{"compound": "periodic anatase TiO2/GeO2 (100) heterostructure", "system": "3 and 1 cation planes in turn, stress-free, space group Pmma", "method": "r²SCAN+rVV10", "remark": "not checked against measurements", "effective coordination number (ECoN) of Ge": 6, "largest deviation of Ge from its ideal lattice site [Å]": 0.04, "largest deviation of O from its ideal lattice site [Å]": 0.11}
{"compound": "monoclinic ZrO2 (P21/c) alloyed with Ge and Ti at 6.25% and 6.25% of the metal sites, respectively", "system": "unstressed, disorder represented by a single Zr28Ge2Ti2O64 quasirandom cell", "method": "r²SCAN+rVV10", "Ge effective coordination number": 5.3, "mean Ge bond length [Å]": 1.903, "Zr effective coordination number": 6.5, "mean Zr bond length [Å]": 2.129, "Ti effective coordination number": 5.8, "mean Ti bond length [Å]": 1.996}
{"compound": "Ge/Ce co-doped tetragonal ZrO2 (P42/nmc) with 3.12% Ge and 3.12% Ce on the cation sites", "system": "unstressed, disorder represented by a single Zr30GeCeO64 quasirandom cell", "method": "r²SCAN+rVV10", "Ge effective coordination number": 4.0, "mean Ge bond length [Å]": 1.792, "Zr effective coordination number": 6.7, "mean Zr bond length [Å]": 2.154, "Ce effective coordination number": 7.7, "mean Ce bond length [Å]": 2.296}